DFT results

At the r2SCAN level, an isolated [2-1-10] nanowire with a diameter of 1.91 nm, made of MoP in P-6m2 (64-atom Mo32P32 repeat unit) (remark: magnetic here, unlike the bulk, perhaps spuriously) shows a density of states at the Fermi level of 0.526 states/(eV atom).

According to r2SCAN on PBEsol geometries, Ag randomly substituted for Ir in Ir in Fm-3m (N_defects/N_sites = 2.9/100) has a density of states at the Fermi level of 0.86 states/(eV atom).

According to LDA on PBEsol geometries, randomly placed Pt atoms on Ni sites in NiAl in Pm-3m (25.0 per 100 lattice sites, or 50% of the Ni sites) has a density of states at the Fermi level of 0.35 states/(eV atom).

According to LDA on PBEsol geometries, Mo randomly substituted for Hf in HfN in Fm-3m (concentration 24% on the hafnium sublattice, 12.0 per 100 sites overall) has a density of states at the Fermi level of 0.24 states/(eV atom).

According to r2SCAN on PBEsol geometries, Zr randomly substituted for Al in Al in Fm-3m (N_defects/N_sites = 5.8/100) has a density of states at the Fermi level of 0.40 states/(eV atom).

At the PBEsol level, the amorphous phase of Ru35Nb65 (generated by melt quenching) (remark: not fully relaxed; a learned potential made the glass) shows a density of states at the Fermi level of 0.96 states/(eV atom).

According to RPBE on rescaled r2SCAN geometries, an isolated [110] nanowire with a diameter of 0.93 nm, made of TiAl in P4/mmm (indices of the four-atom cell, 12 atoms per repeat, Al6Ti6) (remark: a lower magnetic state may have been missed) has a density of states at the Fermi level of 1.09 states/(eV atom).

At the LDA on PBEsol geometries level, Zr randomly substituted for Al in RuAl in Pm-3m (concentration 12% on the aluminum sublattice, 6.1 per 100 sites overall) shows a density of states at the Fermi level of 0.82 states/(eV atom).